{"compound": "NO adsorbed on OH-terminated amorphous Al2O3 (7.2 OH nm⁻²)", "system": "coverage 0.90 per nm², intact", "method": "r²SCAN+rVV10", "remark": "one small patch, and a learned potential made the glass; the surface is metastable, as it has a lower form", "shortest bond from adsorbate N to surface Al [Å]": 2.27, "largest change in N-O bond length on adsorption [Å]": -0.004}
{"compound": "Mg-substituted m-phase ZrO2 (P21/c) with a Mg cation fraction of 3.12% and a compensating O-vacancy fraction of 1.56%", "system": "clamped to the polar phase's (001) plane at +1% biaxial strain, in its own lowest orientation, one quasi-random Zr31MgO63 cell", "method": "r²SCAN+rVV10", "monoclinic angle [degrees]": 99.0, "volume per cation site [Å³]": 35.17, "mean in-plane stress (positive if tensile) [GPa]": 3.1}
{"compound": "pseudomorphic Hf on bare TiC(100)", "system": "1 monolayer", "method": "r²SCAN+rVV10", "work function [eV]": 4.30, "shortest distance from the first layer to substrate C [Å]": 2.17, "Bader charge per atom of the first layer [e]": 0.37, "magnitude of the top layer's Hirshfeld spin moment per atom [μB]": 1.12, "top layer's d-band centre relative to the Fermi level [eV]": 1.83}
{"compound": "gaseous MoCl4(PMe3)2", "method": "r²SCAN-D4//PBE0-D3(BJ)", "energy of the broken-symmetry singlet relative to the triplet [kJ/mol]": 45.9}
{"compound": "NiAl", "space_group": "Pm-3m", "system": "free-standing (110) nanofilm (thickness 0.4 nm), 2 atomic layers, 300 K, current along [001]", "method": "r2SCAN", "remark": "not checked against measurements", "ballistic conductance per width (Fermi level shifted by -0.2 eV) [G₀/nm]": 6.84, "ballistic conductance per width (Fermi level shifted by -0.1 eV) [G₀/nm]": 7.20, "ballistic conductance per width (Fermi level shifted by +0.1 eV) [G₀/nm]": 6.31, "ballistic conductance per width (Fermi level shifted by +0.2 eV) [G₀/nm]": 6.16}
{"compound": "gaseous c-C4F7", "system": "name: heptafluorocyclobutyl radical", "method": "binary-encounter-Bethe (BEB) theory on Hartree-Fock orbitals with an ωB97M-V threshold", "remark": "not checked against measurements", "electron-impact ionization rate coefficient (Maxwellian electrons, kT = 2 eV) [m³/s]": 3.6e-17, "electron-impact ionization rate coefficient (Maxwellian electrons, kT = 3 eV) [m³/s]": 4.2e-16, "electron-impact ionization rate coefficient (Maxwellian electrons, kT = 5 eV) [m³/s]": 4.4e-15, "electron-impact ionization rate coefficient (Maxwellian electrons, kT = 10 eV) [m³/s]": 3.9e-14}
{"compound": "4H-SiC", "space_group": "P6_3mc", "system": "Al_Si-Vac_C, 4H polytype, charge 0, spin 1/2, on the hexagonal site of C and the quasi-cubic site of Si, about Cs symmetry, nucleus: C with 4 Si at 1.87 to 1.89 Å, 4.88 Å from the atom with the most spin, mean of 2 alike", "method": "PBEsol on HSE06 geometries", "isotropic ¹³C hyperfine coupling a [MHz]": 16.6, "axial ¹³C hyperfine coupling b (A∥ = a + 2b) [MHz]": 2.47, "net spin on the atom (in its Voronoi cell) [electrons]": 0.029}
{"compound": "amorphous 1:3:2 indium-gallium-zinc oxide", "system": "O atom (bonded to 3 Ga at 1.85 to 1.96 Å), defect-free, quenched sample 4", "method": "HSE06 on r²SCAN geometries", "remark": "such values missed their lab check; a learned potential made the glass", "quadrupole coupling C_Q of ¹⁷O [MHz]": 5.89}
{"compound": "SF3⁻ formation by electron attachment to gas-phase SF3Br with loss of a neutral bromine atom", "method": "PBE0-D3(BJ)//ωB97X-D3(BJ)", "remark": "not checked against measurements", "thermochemical threshold energy at 0 K [eV]": -0.98}
{"compound": "C49 ZrSi2", "system": "(111) top surface, current in that plane and perpendicular to [10-1], single crystal with fully diffuse surfaces", "method": "r²SCAN + a Boltzmann size-effect model", "remark": "not checked against measurements; its bulk resistivity comes from a calculation that missed its lab check", "square-wire resistivity at 295 K (5 nm wide) [μΩ cm]": 120, "square-wire resistivity at 295 K (10 nm wide) [μΩ cm]": 76.7, "square-wire resistivity at 295 K (20 nm wide) [μΩ cm]": 54.4}
{"compound": "cuprite (Cu2O)", "system": "H_O", "method": "DD-RSH-CAM", "remark": "this charge state isn't settled", "distance from the H atom to its nearest neighbour, Cu (charge +1) [Å]": 1.67, "displacement of the H atom from the lattice site (charge +1) [Å]": 0.00, "distance from the H atom to its nearest neighbour, Cu (charge 0) [Å]": 1.72, "displacement of the H atom from the lattice site (charge 0) [Å]": 1.26, "distance from the H atom to its nearest neighbour, Cu (charge -1) [Å]": 1.80, "displacement of the H atom from the lattice site (charge -1) [Å]": 1.52}
{"compound": "single Cu atom adsorbed on a two-monolayer pseudomorphic Cu film on Co(0001)", "method": "r²SCAN+rVV10", "remark": "not checked against measurements; the added element's arrangement is assumed", "hopping diffusion barrier in the easiest direction [eV]": 0.041}
{"compound": "In_ad on free-standing ML h-BN", "method": "HSE06", "remark": "lacks dispersion, which matters here; not checked against measurements", "binding energy of the free neutral atom to the sheet (positive if bound) [eV]": 0.07}
{"compound": "the reaction Ru(CH2CHCHCH2)* → Ru* + CH2CHCHCH2* on Ru(10-11)", "method": "harmonic transition-state theory on optB88-vdW//rev-vdW-DF2", "remark": "the same calculation in rev-vdW-DF2 missed its lab check on barriers", "log10 of the forward rate constant in s⁻¹ (200 °C)": 8.9, "log10 of the forward rate constant in s⁻¹ (300 °C)": 9.5, "log10 of the forward rate constant in s⁻¹ (400 °C)": 9.9, "log10 of the backward rate constant in s⁻¹ (300 °C, per site at unit coverages)": 9.0}
{"compound": "polar orthorhombic (Pca21) ZrO2 with Ca on 3.12% of the cation sites and compensating vacancies on 1.56% of the O sites", "system": "(001) film at +1% biaxial strain, one quasi-random Zr31CaO63 cell, uniform polarization reversal through the tetragonal structure", "method": "PBEsol", "remark": "the same calculation in r2SCAN+rVV10 missed its lab check; real films switch at far lower fields", "intrinsic coercive field from the path's steepest slope (forward) [MV/cm]": 8.1, "intrinsic coercive field from the path's steepest slope (backward) [MV/cm]": 6.1}
{"compound": "substitutional N on the O site in amorphous In-Ga-O (In:Ga = 1:2)", "system": "at an O site originally bonded to Ga at 1.79 Å, Ga at 1.83 Å", "method": "HSE06", "remark": "a learned potential made the glass; not checked against measurements, and a related check on crystals missed; a single hole may be bound too weakly; one site in one model", "effective correlation energy U [eV]": -0.20}
{"compound": "gaseous VCl3(NCO)⁻", "system": "triplet, anion of: trichloro(isocyanato)vanadium", "method": "ωB97X-D3(BJ)", "Hirshfeld charge on the V atom [e]": 0.32, "Hirshfeld charge on each Cl atom [e]": -0.30, "Hirshfeld charge on the isocyanato ligand [e]": -0.43, "Hirshfeld spin population on the V atom": 1.79, "Hirshfeld spin population on each Cl atom": 0.05, "Hirshfeld spin population on the isocyanato ligand": 0.07}
{"compound": "amorphous oxide of Ga and Zn in the atomic ratio 2:1", "system": "O atom (neighbours Ga at 1.84 Å (which has 4 O), Ga at 1.87 Å (4 O), Ga at 2.13 Å (4 O); 4.8 Å from the defect) at an O vacancy holding one H (charge 0; as H on metal; the missing O was bonded to 3 Ga; nearest metals Ga at 1.5 Å, Ga at 2.0 Å, Ga at 2.7 Å, Zn at 2.8 Å and Zn at 3.4 Å)", "method": "r2SCAN", "remark": "a learned potential made the glass; this form is never the stable one in HSE06", "net s spin on the atom (in its PAW sphere) [electrons]": 0.017, "net p spin on the atom (in its PAW sphere) [electrons]": 0.061}
{"compound": "Sc3RuC4", "space_group": "Immm", "system": "r2SCAN structure, axes a < b < c", "method": "r²SCAN + spin-orbit coupling + Boltzmann transport with a constant relaxation time", "remark": "the same calculation in r2SCAN missed its lab check on Hall coefficients for a constant mean free path; the lattice has imaginary phonons at 295 K in one or more functionals; the mean Hall coefficient's sign depends on the scattering that is assumed; so anisotropic that a polycrystal's value can lie far from the mean", "ordinary weak-field Hall coefficient at 295 K (negative if electron-like) (field along a) [×10⁻¹⁰ m³/C]": 3.39, "ordinary weak-field Hall coefficient at 295 K (negative if electron-like) (field along b) [×10⁻¹⁰ m³/C]": 9.09, "ordinary weak-field Hall coefficient at 295 K (negative if electron-like) (field along c) [×10⁻¹⁰ m³/C]": 2.85, "ordinary weak-field Hall coefficient at 295 K (negative if electron-like) (averaged over directions) [×10⁻¹⁰ m³/C]": 5.11}
{"compound": "a-SiO2 surface at a coverage of 4.1 OH/nm²", "system": "band of the rock of CH2 bonded to C and N (mixed with the rock of CH3 bonded to C; the lower in wavenumber of 2 such; 3 modes per cell) at the reacting site after the step O-H* + Hf(NEtMe)4 → O-Hf(NEtMe)3* + HNEtMe, 1.5 nm² cell", "method": "rev-vdW-DF2", "remark": "not checked against measurements; one small patch, and a learned potential made the glass; the product may have lower forms", "infrared intensity (per cell, field normal to the surface) [km/mol]": 2.8}
{"compound": "wurtzite ZnO", "space_group": "P6_3mc", "system": "Ni_i", "method": "HSE06", "distance from the Ni atom to its nearest neighbour, O (charge +2) [Å]": 2.03, "distance from the Ni atom to its nearest neighbour, O (charge +1) [Å]": 1.77}
{"compound": "m-ZrO2", "system": "Cu_Zr", "method": "r²SCAN with HSE06 band edges", "remark": "less sure for a partly filled d or f shell; the carriers may be the host's own; a charge may not be stable; the host's gap may be too narrow; this method missed its lab check", "transition level above valence band (+3/+2) [eV]": 0.33, "transition level below conduction band (+3/+2) [eV]": 4.88}
{"compound": "rutile TiO2 with 1 Dy for Ti and 1 Ta for Ti in 8 formula units", "system": "lowest arrangement found, stress-free, space group Cm, the ideal rutile cell's axes a ≤ b", "method": "r²SCAN+rVV10", "remark": "not checked against measurements; the cell is polar, so this may be a frozen ferroelectric's response; undoped rutile TiO2 comes out much too soft; includes local shifts around the defects", "ionic polarization from formal charges [μC/cm²]": 4.2}
{"compound": "threefold-coordinated Si atom (Si_3≡Si•) near the interface of Hf0.5Zr0.5O2/SiO2 on Si(001)", "system": "0.6 Å into the Si from interface 1, the upper (001) face of Si against SiO2", "method": "TASK", "remark": "one site in one model; shallow levels aren't counted", "stable charge with the Fermi level at the VBM of Si [e]": 0.00, "stable charge with the Fermi level at the CBM of Si [e]": -1}
{"compound": "aqueous reaction between the OH⁻ anion and Si(OH)3-CH2CH2SiH3 (a cluster analogue of SiC or SiCO) that breaks the Si–C linkage", "system": "3 further explicit waters, etchant at 1 mol/L, associative path", "method": "r²SCAN-D4/SMD//B3LYP-D4", "remark": "this method missed its lab check", "Gibbs energy of the reactant complex relative to the separated reactants (25 °C) [kJ/mol]": -17.7, "Gibbs energy of the first transition state relative to the separated reactants (Si-O forms, 25 °C) [kJ/mol]": 50.7, "Gibbs energy of the intermediate relative to the separated reactants (adduct, 25 °C) [kJ/mol]": 31.6, "Gibbs energy of the second transition state relative to the separated reactants (Si-C breaks and H transfer, 25 °C) [kJ/mol]": 124.7, "Gibbs energy of the product complex relative to the separated reactants (25 °C) [kJ/mol]": -109.7}
{"compound": "H-covered Si0.75Ge0.25(001) 2×1 surface, epitaxially strained by −1.0% to match Si", "system": "reaction H* + H* → H2(g) (recombinative desorption) at the two atoms of one dimer (Ge-H and Ge-H), 2.36 nm² cell", "method": "RPBE//r²SCAN+rVV10", "remark": "not checked against measurements; one random arrangement of the alloy", "reaction energy (to the separated products) [eV]": 0.98, "reaction energy (to the adsorbed products, before desorption) [eV]": 0.99, "desorption energy of the gaseous product [eV]": -0.01}
{"compound": "monoclinic HfO2", "space_group": "P21/c", "system": "Mo on Hf's site, charge 0, spin 1, about C1 symmetry, nucleus: O with 2 Hf at 2.04 to 2.11 Å and 1 Mo at 2.05 Å, 2.05 Å from the atom with the most spin", "method": "PBEsol on HSE06 geometries", "isotropic ¹⁷O hyperfine coupling a [MHz]": 2.67, "axial ¹⁷O hyperfine coupling b (A∥ = a + 2b) [MHz]": -3.34, "quadrupole coupling eQVzz/h of ¹⁷O [MHz]": -2.76, "net spin on the atom (in its Voronoi cell) [electrons]": 0.088}
{"compound": "Zn + Rh system (two neutral atoms in free space)", "system": "lowest electronic state found, relative to the separate atoms", "method": "scalar-relativistic MP2", "remark": "not checked against measurements; less sure, as one determinant describes the pair poorly", "interaction energy (1.2 Å apart) [eV]": 54.53}
{"compound": "the aqueous reaction CH3C(O)OOH + SiH2(GeH3)2 → CH3COOH + SiH(OH)(GeH3)2", "system": "undissociated molecules at 1 mol/L in pure water, no explicit solvent", "method": "ωB97M-V/SMD//B3LYP-D4", "remark": "checked against only a few measurements", "Gibbs energy of reaction at 25 °C [kJ/mol]": -405.0, "electronic energy of reaction [kJ/mol]": -413.1}
{"compound": "Cu", "space_group": "Fm-3m", "system": "Mo-Cl complex formed by replacing two Cu atoms with one Mo and one Cl, 108-site supercell", "method": "RPBE on rescaled r²SCAN geometries", "remark": "not checked against measurements; only an order of magnitude, with no vibrational entropy", "log10 of the equilibrium pairing constant (the pairs' concentration over the product of the lone atoms', all per host atom, in dilute solution at 100 °C)": 3.0, "log10 of the equilibrium pairing constant (the pairs' concentration over the product of the lone atoms', all per host atom, in dilute solution at 400 °C)": 2.4}
{"compound": "bare NiSi(010), in the setting Pnma, whose b is the shortest axis", "system": "MoCl5 adsorbed on a full inhibitor layer of aniline (bound by aniline → C6H6N* + H*; 2.7 per nm²), 1.13 nm² cell", "method": "transition-state theory on r²SCAN+rVV10", "remark": "not checked against measurements; the slab has a lower form; with estimated vibrations", "Arrhenius activation energy of molecular desorption (400 °C) [eV]": 2.52, "log10 of the prefactor of molecular desorption in s⁻¹ (400 °C)": 17.5, "log10 of the rate constant of molecular desorption in s⁻¹ (250 °C)": -6.8, "log10 of the rate constant of molecular desorption in s⁻¹ (400 °C)": -1.3, "log10 of the rate constant of molecular desorption in s⁻¹ (550 °C)": 2.1}
{"compound": "the aqueous conversion of [Ti(C5H7O2)(OH)3(H2O)] (distorted octahedral, singlet, ligand bound by 2 carbonyl O) to [TiO(C5H7O2)(OH)(H2O)] (square pyramidal, singlet, ligand bound by 2 carbonyl O)", "system": "balanced by liquid water; ligand, in any protonation state: acetylacetonate", "method": "PBE0-D3(BJ)/SMD//B3LYP-D4 with no outer waters", "remark": "not checked against measurements", "standard Gibbs energy change at 25 °C [kJ/mol]": 8.0}